Calculated properties

We ran ωB97M-V/C-PCM//B3LYP-D4 on the aqueous cleavage of the Zr-O bond of Zr(OH)F2-OZr(OH)3 (a cluster model of ZrO2) by F⁻ (3 further explicit waters, etchant at 1 mol/L, a path on which the metal first binds the new group) (remark: this method missed its lab check; the metal has fewer neighbors than in many solids, so may react far more easily than its film; the metal may hold too few waters; ωB97M-V's barriers on metals are below measured ones; forms with a further bridge, which can be much lower, were left out) and found that its Gibbs energy barrier at 25 °C (largest rise from the reactants or any minimum reached first) is 79.7 kJ/mol and its log10 of the Eyring rate per bond in s⁻¹ (25 °C, 1 mol/L of etchant) is -1.2. We ran PBE0-D3(BJ)/SMD//B3LYP-D4 on GeH<sub>3</sub>-H + H<sub>3</sub>O⁺(aq) (acid hydrolysis, Ge–H cleavage) (3 further explicit waters, etchant at 1 mol/L, direct path with no adduct) (remark: this method missed its lab check; ωB97M-V's barriers for Ge and SiGe are far above those from measured etch rates) and found that its Gibbs energy barrier at 25 °C (largest rise from the reactants or any minimum reached first) is 139.3 kJ/mol and its log10 of the Eyring rate per bond in s⁻¹ (25 °C, 1 mol/L of etchant) is -11.6. When the wet-etch step in which H<sub>3</sub>PO<sub>4</sub> and H<sub>3</sub>O⁺ in water jointly break the Si-O bond of the SiO<sub>2</sub> cluster model Si(OSiH<sub>3</sub>)<sub>2</sub>(OH)-OSiH<sub>3</sub> (3 further explicit waters, etchant at 1 mol/L, its parts already together, an alternative to the lowest path found, associative path) is calculated with ωB97M-V/C-PCM//B3LYP-D4 (remark: this method missed its lab check), the Gibbs energy barrier at 25 °C (largest rise from the reactants or any minimum reached first) is 83.0 kJ/mol. When the H<sub>3</sub>PO<sub>4</sub>-assisted reaction of H2O with SiH<sub>2</sub>(SiH<sub>3</sub>)-H (Si cluster model) that breaks the Si–H bond in aqueous solution (3 further explicit waters, etchant at 1 mol/L, direct path with no adduct) is calculated with ωB97M-V/SMD//B3LYP-D4 (remark: this method missed its lab check), the Gibbs energy barrier at 25 °C (largest rise from the reactants or any minimum reached first) is 136.0 kJ/mol, the log10 of the Eyring rate per bond in s⁻¹ (25 °C, 1 mol/L of etchant) is -11.0 and the log10 of the second-order Eyring rate constant per bond in L mol⁻¹ s⁻¹ (25 °C, dilute limit) is -11.0. We ran LC-ωPBE-D3(BJ)/SMD//B3LYP-D4 on the aqueous cleavage of the Si-H bond of Si(OH)3-H by NH2O⁻ (3 further explicit waters, etchant at 1 mol/L, an alternative to the lowest path found, associative path) (remark: this method missed its lab check) and found that its Gibbs energy barrier at 25 °C (largest rise from the reactants or any minimum reached first) is 73.5 kJ/mol. When the breaking of the Sn-O bond in a cluster model of SnO<sub>2</sub>, Sn(OH)F<sub>2</sub>-OSn(OH)<sub>3</sub>, by aqueous H<sub>2</sub>O<sub>2</sub> along a pathway that preserves the latter's O-O bond (3 further explicit waters, etchant at 1 mol/L, a path on which the metal first binds the new group) is calculated with r2SCAN-D4/SMD//B3LYP-D4 (remark: this method missed its lab check; rough, as its top isn't a saddle; the metal has fewer neighbors than in many solids, so may react far more easily than its film; the metal may hold too few waters; ωB97M-V's barriers on metals are below measured ones; forms with a further bridge, which can be much lower, were left out), the Gibbs energy barrier at 25 °C (largest rise from the reactants or any minimum reached first, even off the path) is 62.2 kJ/mol and the log10 of the Eyring rate per bond in s⁻¹ (25 °C, 1 mol/L of etchant) is 1.9. When Si–H bond breaking in the silicon cluster model Si(SiH<sub>3</sub>)F<sub>2</sub>–H by the HF<sub>2</sub>⁻ anion and NH<sub>4</sub>⁺ cation in aqueous solution (3 further explicit waters, etchant at 1 mol/L, its parts already together, associative path) is calculated with DLPNO-CCSD(T)/CBS//B3LYP-D4 plus ωB97M-V/SMD solvation (remark: this method missed its lab check), the Gibbs energy barrier at 25 °C (largest rise from the reactants or any minimum reached first) is 45.2 kJ/mol and the log10 of the Eyring rate per bond in s⁻¹ (25 °C, 1 mol/L of preassociated etchant) is 4.9. We ran LC-ωPBE-D3(BJ)/SMD//B3LYP-D4 on HF/H<sub>3</sub>O⁺ cleavage of the Si–H bond of the silicon model cluster SiH<sub>2</sub>(SiH<sub>3</sub>)–H in water (3 further explicit waters, etchant at 1 mol/L, its parts already together, direct path with no adduct) (remark: this method missed its lab check) and found that its Gibbs energy barrier at 25 °C (largest rise from the reactants or any minimum reached first) is 101.3 kJ/mol and its log10 of the Eyring rate per bond in s⁻¹ (25 °C, 1 mol/L of preassociated etchant) is -4.9. When the aqueous-phase reaction of HF with SiF<sub>3</sub>-SiH<sub>2</sub>SiH<sub>3</sub> (Si cluster model) that breaks the Si-Si bond (3 further explicit waters, etchant at 1 mol/L, associative path) is calculated with r2SCAN-D4/SMD//B3LYP-D4 (remark: this method missed its lab check; B3LYP-D4 and ωB97M-V disagree, so the saddle may be misplaced), the Gibbs energy barrier at 25 °C (largest rise from the reactants or any minimum reached first) is 84.5 kJ/mol and the log10 of the Eyring rate per bond in s⁻¹ (25 °C, 1 mol/L of etchant) is -2.0. We ran ωB97M-V/SMD//B3LYP-D4 on the aqueous cleavage of the Si-P bond of SiH2(OH)-PH2 (a cluster model of phosphorus-doped silicon) by HF with H3O⁺ (3 further explicit waters, etchant at 1 mol/L, its parts already together, an alternative to the lowest path found, direct path with no adduct) (remark: this method missed its lab check; rough, as a constrained structure stands in for a saddle) and found that its Gibbs energy barrier at 25 °C (largest rise from the reactants or any minimum reached first) is 78.5 kJ/mol. We ran LC-ωPBE-D3(BJ)/SMD//B3LYP-D4 on the wet-chemical oxidation of the Si-C bond of the low-k organosilicate model cluster Si(OSiH<sub>3</sub>)<sub>2</sub>(OH)-CH<sub>3</sub> by H<sub>2</sub>O<sub>2</sub> with F⁻ in water (3 further explicit waters, etchant at 1 mol/L, its parts already together, multistep oxidation) (remark: this method missed its lab check) and found that its Gibbs energy barrier at 25 °C (largest rise from the reactants or any minimum reached first) is 188.2 kJ/mol and its log10 of the Eyring rate per bond in s⁻¹ (25 °C, 1 mol/L of preassociated etchant) is -20.2. We ran LC-ωPBE-D3(BJ)/SMD//B3LYP-D4 on the aqueous cleavage of the Al-O bond of AlCl2(H2O)-OAl(OH)2(H2O) (a cluster model of Al2O3) by OH⁻ (3 further explicit waters, etchant at 1 mol/L, hydrolysis) (remark: this method missed its lab check; the metal has fewer neighbors than in many solids, so may react far more easily than its film; the metal may hold too few waters; ωB97M-V's barriers on metals are below measured ones; forms with a further bridge, which can be much lower, were left out) and found that its Gibbs energy barrier at 25 °C (largest rise from the reactants or any minimum reached first) is 24.0 kJ/mol and its log10 of the Eyring rate per bond in s⁻¹ (25 °C, 1 mol/L of etchant) is 8.6.